At the HSE06 level, the B–Mg complex (BSi–MgSi) in 4H-SiC (4H polytype, charge -2, spin 1/2, on the quasi-cubic site of Si and the quasi-cubic site of Si, about C1 symmetry, nucleus: B with 4 C at 1.67 to 1.78 Å, part of the defect, 1.67 Å from the atom with the most spin) (remark: in a test radical the isotropic part was over 25% off the all-electron value) shows a principal ¹¹B hyperfine coupling constant of smallest magnitude of -18.3 MHz, an intermediate-magnitude principal value of the ¹¹B hyperfine tensor of -21.2 MHz, a principal ¹¹B hyperfine coupling constant with the largest absolute value of -23.4 MHz and a part of the ¹¹B hyperfine constant a_iso due to core-electron spin polarization of 1.17 MHz.
At the HSE06 level, antisite B on the N sublattice (BN) in cubic BN (charge +3, spin 1/2, about C1 symmetry, nucleus: B with 2 N at 1.58 to 1.70 Å and 3 B at 1.67 to 1.87 Å, part of the defect and with the most spin) (remark: this charge is never the stable one; in a test radical the isotropic part was over 25% off the all-electron value) shows a principal ¹¹B hyperfine coupling constant of smallest magnitude of -2.07 MHz, an intermediate-magnitude principal value of the ¹¹B hyperfine tensor of -5.96 MHz, a principal ¹¹B hyperfine coupling constant with the largest absolute value of 95.8 MHz and a part of the ¹¹B hyperfine constant a_iso due to core-electron spin polarization of -45.4 MHz.